{"formula": "clean Ru(0001)", "case": "reaction Hf(NMe2)4 → C8H23HfN4* + H* (by C-H scission; Hf(NMe2)4 = tetrakis(dimethylamido)hafnium) at a full inhibitor layer of thiophene (bound by thiophene → C4H4S*; 2.5 per nm²), 1.57 nm² of surface per supercell", "xc": "r2SCAN+rVV10", "remark": "not checked against measurements", "transition-state energy referenced to the reactants at infinite separation [eV]": -0.55, "ΔE‡ (from the adsorbed state) [eV]": 0.48, "ΔETS, inhibited minus uninhibited surface, each at its best site [eV]": 3.02, "energy change of reaction from isolated reactants to adsorbed products [eV]": -0.74}
{"formula": "amorphous SiO2 with 4.1 OH per 100 Å² of surface", "case": "reaction O-H* + Mo(PhEt)2 → O-Mo(PhEt)(PhEt·H)* (Mo(PhEt)2 = bis(ethylbenzene)molybdenum) at a full inhibitor layer of butylphosphonic acid (bound by BuPO3H2 + OH* → PC4H10O3* + H2O; 3.4 per nm²), less one molecule per cell,, 1.45 nm² of surface per supercell", "xc": "r2SCAN+rVV10", "remark": "not checked against measurements; a spectator ligand has slipped on or left its metal; an unconfirmed saddle; one patch of a glass that a learned potential made; the slab has a lower form", "transition-state energy referenced to the reactants at infinite separation [eV]": 2.09, "ΔE‡ (from the adsorbed state) [eV]": 2.85, "ΔETS, inhibited minus uninhibited surface, each at its best site [eV]": 2.18}
{"formula": "amorphous Al2O3 with 7.2 OH per 100 Å² of surface", "case": "reaction [C5H7O2]* + Mo(C6H6)2 → [C5H7O2]Mo(C6H6)* + C6H6 at a full inhibitor layer of acetylacetone (enol) (bound by Hacac + OH* → C5H7O2* + H2O; 3.6 per nm²), 1.11 nm² of surface per supercell", "xc": "r2SCAN+rVV10", "remark": "not checked against measurements; a structure isn't fully relaxed; from a constrained structure, not a true saddle; one patch of a glass that a learned potential made; the slab has a lower form; the top may be a constrained point on the way into the layer; the true top may be higher", "transition-state energy referenced to the reactants at infinite separation [eV]": 1.32}
{"formula": "amorphous HfO2 with 6.7 OH per nm²", "case": "reaction O-H* + HfCp2Me2 → O-Hf(C5H5)2Me* + CH4 (HfCp2Me2 = bis(cyclopentadienyl)dimethylhafnium) at a full inhibitor layer of trimethoxy(propyl)silane (bound by Si(nPr)(OMe)3 + H* → SiC5H13O2* + CH4O; 2.5 per nm²), less one molecule per cell,, 1.19 nm² cell", "xc": "HSE06-D3(BJ)//r2SCAN+rVV10", "remark": "not checked against measurements; one patch of a glass that a learned potential made", "transition-state energy referenced to the reactants at infinite separation [eV]": 0.38, "ΔE‡ (from the adsorbed state) [eV]": 1.53, "ΔETS, inhibited minus uninhibited surface, each at its best site [eV]": 0.86, "energy change of reaction from isolated reactants to adsorbed products [eV]": -1.60, "reaction energy to the fully separated products, referenced to the separated reactants [eV]": -1.72}
{"formula": "a-Si3N4 surface bearing 4.3 NH2 groups and 4.3 NH groups per nm²", "case": "reaction Ru(tmm)(CO)3 → Ru(tmm)(CO)2* + CO (Ru(tmm)(CO)3 = tricarbonyl(trimethylenemethane)ruthenium) at a full inhibitor layer of acetic acid (bound by AcOH + NH2* → C2H3O2* + NH3; 4.3 per nm²), 1.16 nm² of surface per supercell", "xc": "optB88-vdW//r2SCAN+rVV10", "remark": "not checked against measurements; a spectator ligand has slipped on or left its metal; from a constrained structure, not a true saddle; its edge-sharing tetrahedra may be unusually reactive; one patch of a glass that a learned potential made; the constraint may raise the top; the slab has a lower form; the true top may be higher", "transition-state energy referenced to the reactants at infinite separation [eV]": 1.52, "ΔE‡ (from the adsorbed state) [eV]": 2.34, "ΔETS, inhibited minus uninhibited surface, each at its best site [eV]": 0.81}
{"formula": "bare W(110)", "case": "reaction HfCl4 → HfCl3* + Cl* at a full inhibitor layer of diethyl sulfide (bound by Et2S → C2H5S* + C2H5*; 2.7 per nm²), 1.48 nm² cell", "xc": "r2SCAN+rVV10", "remark": "not checked against measurements; the top may be a constrained point on the way into the layer", "transition-state energy referenced to the reactants at infinite separation [eV]": 0.13, "ΔETS, inhibited minus uninhibited surface, each at its best site [eV]": 3.15}